Task: estimate the DFT-r2SCAN result for Cl grain-boundary diffusion in fcc Ag along the Σ5 (310)[001] symmetric tilt boundary (remark: this method missed its lab check).
Answer: segregation energy from its most stable site in bulk Ag (negative if bound) -0.65 eV